Within r2SCAN meta-GGA, RbKPb2F6 (space group Amm2) is found to have a calculated energy gap of 3.9 eV.
Within r2SCAN+U, NiCo2O4 (space group P4122) is found to have a calculated energy gap of 0.0 eV.
C7H8N2O3 (space group Pnma) was studied in r2SCAN+rVV10, where its calculated energy gap equals 1.6 eV.
Fe3Al2Si3O12 (space group Cc) was studied in HSE06 hybrid DFT, where its calculated energy gap equals 3.9 eV.
ZrTi2Fe4As4 (space group Pm) was studied in HSE06 hybrid DFT, where its calculated energy gap equals 0.0 eV.
Within HSE06 hybrid DFT, MgCoFe2Ti3(PO4)6 (space group P1) is found to have a calculated energy gap of 1.6 eV.
Within HSE06 hybrid DFT, LiGdUF8 (space group I-4) is found to have a calculated energy gap of 3.5 eV.
Li3DyP2 (space group P-3m1) was studied in HSE06 hybrid DFT (remark: 4f levels left out), where its calculated energy gap equals 0.8 eV.
Within r2SCAN meta-GGA, La6Ag2CN (space group P21/c) is found to have a calculated energy gap of 0.0 eV.
Within HSE06 hybrid DFT, La3RhSn3 (space group C2/m) is found to have a calculated energy gap of 0.0 eV.
C8H6Cl3NO (space group Pc) was studied in HSE06 hybrid DFT, where its calculated energy gap equals 4.3 eV.
BaCu(CO3)F2 (space group Pbcm) was studied in HSE06 hybrid DFT, where its calculated energy gap equals 4.0 eV.
CePuO5 (space group C2/c) was studied in HSE06 hybrid DFT, where its calculated energy gap equals 2.3 eV.
C3H10ClNO3 (space group P212121) was studied in HSE06 hybrid DFT, where its calculated energy gap equals 6.8 eV.
Within HSE06 hybrid DFT, AgVO(AsO4) (space group C2/c) is found to have a calculated energy gap of 1.8 eV.
Ti6Pd5Sn (space group Immm) was studied in r2SCAN meta-GGA, where its calculated energy gap equals 0.0 eV.
C15H12N6OPbS2 (space group P-1) was studied in HSE06 hybrid DFT, where its calculated energy gap equals 3.2 eV.
Within HSE06 hybrid DFT, Fr2Na3Br5 (space group C2/m) is found to have a calculated energy gap of 5.0 eV.
MnGeS3 (space group P21/c) was studied in HSE06 hybrid DFT, where its calculated energy gap equals 2.9 eV.
Within HSE06 hybrid DFT, Rb2UNp2Te6 (space group C2/m) is found to have a calculated energy gap of 1.2 eV.
Within HSE06 hybrid DFT, Pd5ZnS (space group P4/mmm) is found to have a calculated energy gap of 0.0 eV.
Ba3Cr2ZrO9 (space group C2) was studied in HSE06 hybrid DFT, where its calculated energy gap equals 2.3 eV.
C8H12FeK2N12 (space group R-3) was studied in r2SCAN+rVV10, where its calculated energy gap equals 4.5 eV.
Within r2SCAN+U+rVV10, Cs2CrCl4 (space group Cmce) is found to have a calculated energy gap of 1.5 eV.
Within HSE06 hybrid DFT, CsHBrF (space group Pm) is found to have a calculated energy gap of 5.6 eV.
Within r2SCAN+rVV10, Rb6GeBr8 (space group R-3) is found to have a calculated energy gap of 4.0 eV.
Within r2SCAN meta-GGA, PdRh2S4 (space group Fd-3m) is found to have a calculated energy gap of 0.0 eV.
Within HSE06 hybrid DFT, ZnGa2Te3S (space group P1) is found to have a calculated energy gap of 1.9 eV.
Within HSE06 hybrid DFT, Ge7Si9 (space group P1) is found to have a calculated energy gap of 1.0 eV.
Ca3Ir4Si4 (space group Immm) was studied in r2SCAN meta-GGA, where its calculated energy gap equals 0.0 eV.
Within r2SCAN+rVV10, La4RhTe3 (space group P2/c) is found to have a calculated energy gap of 0.0 eV.
Within HSE06 hybrid DFT, K2AgZnBr5 (space group Cmc21) is found to have a calculated energy gap of 3.4 eV.